{"compound": "RbAsI₄O₁₂", "space_group": "#5", "method": "DFT-PBEsol", "formation energy from the elements [eV atom⁻¹]": -0.7}
{"compound": "Sc3In3Sb2Se4", "space_group": "P-1", "method": "DFT-PBEsol", "formation energy from the elements [eV atom⁻¹]": -0.9}
{"compound": "MgPdAu₆", "space_group": "#139", "method": "DFT-r2SCAN", "formation energy from the elements [eV atom⁻¹]": -0.3}
{"compound": "GeGaBiSe", "space_group": "#156", "method": "HSE06+D3(BJ)", "formation energy from the elements [eV atom⁻¹]": -0.2}
{"compound": "MoFeCo₄Al₂", "space_group": "#166", "method": "DFT-PBEsol", "formation energy from the elements [eV atom⁻¹]": -0.3}
{"compound": "CaAlF₅", "space_group": "#71", "method": "AM05", "remark": "doubtful: it includes the strain energy of another functional's geometry", "formation energy from the elements [eV atom⁻¹]": -3.7}
{"compound": "Ca₂Hf₂Ni₁₁Pd", "space_group": "#139", "method": "DFT-PBEsol", "formation energy from the elements [eV atom⁻¹]": -0.2}
{"compound": "ZrAuIn", "space_group": "P-42m", "method": "DFT-PBEsol", "formation energy from the elements [eV atom⁻¹]": -0.3}
{"compound": "ordered In₀.₈Ga₀.₂P", "space_group": "#166", "method": "DFT-PBEsol", "formation energy from the elements [eV atom⁻¹]": 0.0}
{"compound": "PbSnZnSe₃", "space_group": "#44", "method": "DFT-r2SCAN", "formation energy from the elements [eV atom⁻¹]": -0.5}
{"compound": "Au₃In₂", "space_group": "#164", "method": "DFT-PBEsol", "formation energy from the elements [eV atom⁻¹]": -0.2}
{"compound": "Ta₂RuGe₂", "space_group": "#127", "method": "DFT-HSE06", "formation energy from the elements [eV atom⁻¹]": -0.4}
{"compound": "BaNa2GeSSe3", "space_group": "Cmc21", "method": "DFT-HSE06", "formation energy from the elements [eV atom⁻¹]": -1.3}
{"compound": "In₂SnTe", "space_group": "#31", "method": "DFT-PBEsol", "formation energy from the elements [eV atom⁻¹]": -0.1}
{"compound": "Sc₂NbVO₈", "space_group": "#119", "method": "RPA@r2SCAN", "formation energy from the elements [eV atom⁻¹]": -3.0}
{"compound": "Ag₂HgSnSTe₃", "space_group": "#9", "method": "DFT-r2SCAN", "formation energy from the elements [eV atom⁻¹]": -0.2}
{"compound": "NbNiGe", "space_group": "P4/nmm", "method": "DFT-r2SCAN", "formation energy from the elements [eV atom⁻¹]": -0.5}
{"compound": "Nb₄Ga₄BiSb₃", "space_group": "#107", "method": "DFT-PBEsol", "formation energy from the elements [eV atom⁻¹]": -0.3}
{"compound": "Zn2Mg3S4Se", "space_group": "R3m", "method": "SevenNet-0 (machine-learned potential)", "formation energy from the elements [eV atom⁻¹]": -1.1}
{"compound": "Cs3AlF6", "space_group": "I4/mmm", "method": "vdW-DF-cx", "formation energy from the elements [eV atom⁻¹]": -3.4}
{"compound": "Cu2ZnSnS3Se", "space_group": "Cc", "method": "MACE-MPA-0 (machine-learned potential)", "formation energy from the elements [eV atom⁻¹]": -0.4}
{"compound": "ordered LaCd₃Si₀.₅Ge₀.₅", "space_group": "#38", "method": "DFT-r2SCAN", "formation energy from the elements [eV atom⁻¹]": -0.4}
{"compound": "Ni₃Sn₂Bi", "space_group": "#63", "method": "PET-OMat-S (machine-learned potential)", "formation energy from the elements [eV atom⁻¹]": -0.2}
{"compound": "KNa₂Cl₃", "space_group": "#164", "method": "RPA@r2SCAN", "remark": "doubtful: it includes the strain energy of another functional's geometry", "formation energy from the elements [eV atom⁻¹]": -2.2}